We ran optB88-vdW//rev-vdW-DF2 on NiCl2/Cl-covered δ-Ni2Si(100) (b < a < c, Ni-terminated, 5.7 Cl/nm²) (lateral cell area: 1.05 nm²) (remark: the same calculation in rev-vdW-DF2 missed its lab check on clean surfaces; an adsorbed state may be short-lived; it may split as it lands) and found that its adsorption energy, with more negative values meaning stronger binding is -3.18 eV and its weakening of adsorption relative to the clean surface (positive if weaker) is 0.60 eV.
We ran HSE06 on r2SCAN geometries on an O atom (bonded to 1 Ga and 3 Zn; 3.12 Å from the defect) at an O vacancy (charge 0; the missing O was bonded to 1 In, 1 Ga and 2 Zn; nearest metals Zn at 1.6 Å, Zn at 1.7 Å, In at 2.2 Å, Ga at 2.4 Å and Zn at 2.8 Å) in non-crystalline In–Ga–Zn oxide with [In]:[Ga]:[Zn] = 1:3:6 (remark: such values missed their lab check; a learned potential made the glass) and found that its oxygen-17 quadrupolar coupling C_Q is -3.35 MHz.
When a Zn atom (bonded to 4 O at 1.93 to 2.00 Å) in non-crystalline In–Ga–Zn oxide with [In]:[Ga]:[Zn] = 1:1:4 (quenched, defect-free, sample ID 5) is calculated with LAK on r2SCAN geometries (remark: such values missed their lab check; a learned potential made the glass; the sign means little, as η is near 1), the ⁶⁷Zn quadrupolar coupling constant C_Q is 16.7 MHz.
When dissociation of Ir(acac)(CO)2* into Ir(CO)2* and acac* on Ir(111) holding 11.2 Al adatoms per nm² (1.61 nm² cell, acac: acetylacetonate) is calculated with harmonic transition-state theory on r2SCAN+rVV10//rev-vdW-DF2 (remark: the same calculation in rev-vdW-DF2 missed its lab check on clean surfaces' barriers; the surface itself rearranges; the layer rearranges into a higher form than its reference, and a lower one may exist; the search may have missed a lower arrangement of the layer; no saddle was found on the path; may be too fast, as any rise to the separated fragments isn't counted), the log₁₀ of the surface reaction probability per collision from the gas phase at 300 °C is 0.0.
When the band of the Si-O stretch of OH bonded to Si (the higher in wavenumber of 2 such; one mode per cell) at the reacting site after the step O-Hf(C5H5)2Cl* + H2O → O-Hf(C5H5)2(OH)* + HCl (earlier: HfCp2Cl2 binds at O-H and loses Cl as HCl) on OH-terminated α-cristobalite SiO2(101) with 4.9 single Si-OH groups per nm² (A_cell = 1.6 nm²) is calculated with PBEsol (remark: not checked against measurements; another conformer than in r2SCAN+rVV10; the product may have lower forms; rough, from few k-points), the IR intensity per cell summed over both in-plane directions is 210 km/mol.
We ran harmonic transition-state theory on RPBE//rev-vdW-DF2 on WO2(C2H5)Cl(a) → WO2Cl(a) + C2H5(a) on the tungsten (110) surface and found that its lg(k_fwd/s⁻¹) at 200 °C is 4.2, its lg(k_fwd/s⁻¹) at 300 °C is 5.7, its lg(k_fwd/s⁻¹) at 400 °C is 6.7 and its log10(k_rev/s⁻¹) at 300 °C, per site at unit coverages is 4.2.
When dissolved In in Nb2N [P-31m] (rich limits set by the pure elements or spontaneous vacancies, ignoring other compounds) is calculated with PBEsol on r2SCAN geometries (remark: not checked against measurements; a lower, disordered structure isn't counted; this route is in doubt), the Nb-rich equilibrium activation enthalpy of interstitial diffusion, with its most stable site as the zero of energy is 6.18 eV and the N-rich equilibrium activation enthalpy of interstitial diffusion, with its most stable site as the zero of energy is 7.79 eV.
When Re solute atom at the [001] symmetric tilt Σ5 (210) grain boundary in face-centred cubic Cu (solute concentration at the boundary of 1 atom/0.86 nm²) is calculated with r2SCAN (remark: this method missed its lab check), the solute segregation energy to the lowest-energy site from a substitutional site in bulk Cu (negative if bound) is -0.15 eV.
We ran DLPNO-CCSD(T)/CBS//B3LYP-D4 plus ωB97M-V/SMD solvation on the hydrolysis of the Si–F bond of Si(OH)3-F in water (in neat water with 2 additional explicit waters, associative route) (remark: this method missed its lab check; the change with temperature is unreliable) and found that its log10(k_Eyring/s⁻¹) per bond at 80 °C in pure water is -2.2 and its log10(k_Eyring/s⁻¹) per bond at 160 °C in pure water is -1.2.
We ran r2SCAN on HSE06 geometries on a H–Ag defect pair (H(i)–Ag(Zn)) in wurtzite zinc oxide [No. 186] (charge +1, spin 1/2, about Cs symmetry, nucleus: O with 4 Zn at 1.99 to 2.00 Å, 2.99 Å from the atom with the most spin) (remark: sensitive to the k-mesh) and found that its oxygen-17 quadrupole coupling constant (QCC) is -0.68 MHz and its net spin within the atom's Voronoi cell is 0.009 electrons.
When an O atom (bonded to 3 In and 1 Ga; 2.80 Å from the defect) at an O vacancy holding one H (charge +1; as H on metal; the missing O was bonded to 1 Ga and 3 Zn; nearest metals Ga at 1.8 Å, Zn at 2.1 Å, Zn at 2.4 Å, Zn at 2.5 Å and In at 3.2 Å) in non-crystalline In–Ga–Zn oxide with [In]:[Ga]:[Zn] = 3:2:1 is calculated with r2SCAN (remark: not checked against measurements; a learned potential made the glass; without the cell's charged background, about 0.2 eV higher per unit of positive charge; with the core hole its sign may differ), the O 1s BE shift (initial state only) vs. mean O BE of the defect-free film is 0.09 eV and the initial-state ΔBE(O 1s) vs. the same atom without the defect is -0.20 eV.
When the reaction SiH3CH3* → SiH2CH3* + H* on Si-terminated TaSi2(10-12) precovered with 9.2 Cl per nm² (1.53 nm² cell) is calculated with harmonic transition-state theory on r2SCAN+rVV10//rev-vdW-DF2 (remark: the same calculation in rev-vdW-DF2 missed its lab check on clean surfaces' barriers; the layer has a lower arrangement that the search missed; the surface itself rearranges; the layer rearranges into a higher form than its reference, and a lower one may exist; may include a further rebuilding of the surface; the layer is metastable), the log10 of the reactive sticking coefficient at 300 °C, neglecting site blocking by the layer is -11.3.
We ran ωB97M-V/C-PCM//B3LYP-D4 on the reaction of HF and H3O⁺ with GeH(GeH3)2-GeH3 in water breaking the Ge-Ge bond (cluster model of Ge) (3 explicit H2O added, c(etchant) = 1 mol/L, etchant parts already associated, dissociative) (remark: this method missed its lab check; the change with temperature is unreliable; ωB97M-V's barriers for Ge and SiGe are far above those from measured etch rates) and found that its log10 k (Eyring, per bond, k in s⁻¹, 80 °C, 1 M preassociated etchant) is -18.3.
When fluorine loss from adsorbed SiClF3 (SiClF3* → SiClF2* + F*) on the Mo/Si-terminated (110) slab of tetragonal MoSi2 is calculated with harmonic transition-state theory on RPBE//rev-vdW-DF2 (remark: DFT didn't follow the whole path; the reactant is unbound in this method, so this means little), the lg(k_fwd/s⁻¹) at 200 °C is 4.2, the lg(k_fwd/s⁻¹) at 300 °C is 5.7 and the lg(k_fwd/s⁻¹) at 400 °C is 6.7.
When C on O's site next to La on Hf's site in HfO2 [Pca21] (charge 0, spin 1/2, on the O site with 4 Hf at a mean 2.18 Å, about C1 symmetry, nucleus: O with 4 Hf at 2.13 to 2.40 Å, 2.52 Å from the atom with the most spin) is calculated with DD-PBE0 on HSE06 geometries (remark: the electron may be partly the host's own), the Fermi contact hyperfine coupling a_iso of ¹⁷O is -22.3 MHz, the ¹⁷O dipolar hyperfine coupling T (A∥ = a_iso + 2T) is -7.81 MHz, the oxygen-17 quadrupole coupling constant (QCC) is -1.04 MHz and the net spin within the atom's Voronoi cell is 0.049 electrons.
We ran B3LYP-D4/C-PCM on the fourth transition state in the aqueous cleavage of the Ti-O bond of TiF3-OSi(OH)3 (a cluster model of a silicate of Ti) by H2O2 (keeping its O-O bond) (3 further explicit waters, etchant at 1 mol/L, a path on which the metal first binds the new group; at this point: H transfer) and found that its interatomic distance r(Ti-O) for the bond to the departing group is 2.176 Å and its abs(ν_imag) is 404 cm^-1.